Co2Mn (P-3m1) by r2SCAN meta-GGA -> total magnetic moment per atom 2.41 Bohr magnetons per atom
ThFeAl4 (Pmma) by r2SCAN meta-GGA -> total magnetic moment per atom 0.00 Bohr magnetons per atom
rock-salt CaSe (Fm-3m) by r2SCAN meta-GGA -> modulus of elasticity in shear 36 GPa, elastic modulus (E) 88 GPa
Ga2MoTi3(10-12) surface (P-3m1) by r2SCAN meta-GGA -> workfunction 4.52 eV